Calculated properties

Crystal  Space group  Case  Functional  Remark  Result
HfO₂  #29  aluminum replacing hafnium complexed with nitrogen replacing oxygen (AlHf–NO), charge +1, spin 1/2, on the O site with 3 Hf at a mean 2.10 Å, about C1 symmetry, nucleus: Hf with 7 O at 2.09 to 2.29 Å, 3.12 Å from the atom with the most spin  DFT-HSE06  the electron may be partly the host's own  Voronoi spin population of the atom 0.007 electrons; l = 0 projected spin population in the atom's PAW sphere 0.001 electrons; p contribution to the site's PAW-sphere spin magnetisation 0.001 electrons; d contribution to the site's PAW-sphere spin magnetisation 0.006 electrons
gas-phase abstraction Ti(N(CH3)2)2Cl2 + H → Ti(N(CH3)2)2Cl + HCl  -  -  ωB97M-V//ωB97X-D3(BJ)  this method missed its lab check on activation energies; a lower saddle may exist  enthalpy barrier at 298 K with respect to the free reactants on the doublet potential energy surface 55.2 kJ/mol
amorphous In-Zn oxide (In:Zn = 1:2)  -  Zn atom (bonded to 3 O; to 4 O without the defect; 1.63 Å from the defect) at an O vacancy with one H 2.9 Å away (charge -1; as H on metal; the missing O was bonded to 1 In and 3 Zn; the metals nearest to the vacant site are Zn at 1.5 Å, Zn at 1.6 Å, Zn at 1.9 Å, In at 2.7 Å and In at 2.9 Å)  LAK on r²SCAN geometries  such values missed their lab check; a learned potential made the glass; metals trap two of the electrons, and in HSE06 such forms are almost never as stable as charge +1  electric quadrupole interaction constant C_Q(⁶⁷Zn) 10.0 MHz
the gas-phase ligand exchange MoHCl3 + AlH3 → MoH2Cl2 + AlH2Cl  -  -  ωB97X-D3(BJ)  -  d(Mo–H) of the new bond in the first product 1.67 Å; Mayer bond order of the new Mo-H bond in the first product 0.98; Hirshfeld stockholder charge on the first product's molybdenum atom 0.56 e; interatomic distance R(Al-Cl) of the newly created bond in the second product 2.10 Å; Mayer bond order of the new Al-Cl bond in the second product 1.18; Hirshfeld (stockholder) charge on the second product's Al atom 0.52 e
amorphous mixed oxide of indium, gallium and zinc in the atomic proportions 3:1:2  -  O atom (neighbours Ga at 1.84 Å (which has 4 O), Zn at 2.00 Å (4 O), In at 2.25 Å (6 O)), defect-free, quenched sample 5, 1 eV broadening, energy scale calibrated to ZnO's measured peak  r²SCAN with half a core hole  such values missed their lab check; a learned potential made the glass  photon energy at which the O K-edge absorption cross section first reaches 0.25 Mb 531.91 eV; normalized first moment of the O K-edge XAS spectrum over 528–548 eV 538.55 eV; 1st peak energy in O K-XANES (of 2 peaks) 535.0 eV; absorption peak position E_peak at the O K edge (peak 2 of 2) 537.5 eV
elementary step CH₃CH₂CH₂CH₂* → CH₃CH₂CH₂CH* + H* at the Co/Si-terminated (110) surface of CoSi₂  -  -  harmonic transition-state theory on rev-vdW-DF2  this method missed its lab check on barriers; the barrier may be too low, as DFT didn't follow the whole path  log₁₀ of the forward rate constant kf (s⁻¹) at 200 °C 7.4; log₁₀ of the forward rate constant kf (s⁻¹) at 300 °C 8.4; log₁₀ of the forward rate constant kf (s⁻¹) at 400 °C 9.1; log10 of the backward rate constant in site⁻¹ s⁻¹ at 300 °C and unit coverages 7.7
hydroxylated h-La₂O₃(0001) with 10.0 OH nm⁻²  -  C atom (in C9H24N3Zr; bonded to 2 H, N and C; one of 3 alike) of the adsorbed product of the step O-H* + Zr(NEtMe)4 → O-Zr(NEtMe)3* + HNEtMe, coverage 0.83 per nm²  r²SCAN on r²SCAN+rVV10 geometries  one of several forms of this termination; the surface is metastable, as it has a lower form; the product may have lower forms  Bader charge on C in the ground state 0.46 e; initial-state C 1s CLS range over like atoms (max − min) 0.39 eV
interstitial O in a non-crystalline In-Ga-Zn mixed oxide (In:Ga:Zn = 3:2:1 by moles of metal)  -  -  HSE06 (relaxed in HSE06)  a learned potential made the glass; not checked against measurements, and a related check on crystals missed  std. dev. of the charge-state transition level ε(0/-2) over sites 0.20 eV; site-to-site standard deviation of the charge transition level ε(0/-2) relative to the VBM 0.20 eV; site-to-site standard deviation of the charge transition level ε(0/-1) relative to the VBM 0.30 eV